Calculated properties

[r²SCAN with HSE06 band edges] interface between Ni3Sb and β-Ga2O3 (001) (remark: this method failed its lab check): Schottky barrier height for electrons = 1.21 eV, Schottky barrier height for holes = 2.98 eV
[r²SCAN+rVV10 with HSE06 band edges] film of cubic FeNi3 (111) on rhombohedral boron (10-11) (remark: this method failed a lab check: a barrier's change between two metals on one substrate): Schottky barrier height for electrons = 1.61 eV, Schottky barrier height for holes = 0.44 eV